DFT results

Calculations on the (Si_In + Mo_In) complex in bixbyite In2O3 (defect charge +2, C1 point symmetry) with HSE06 at r²SCAN's lattice yield a mean distance from Si to 4 O neighbours (for the defect's Si) of 1.691 Å.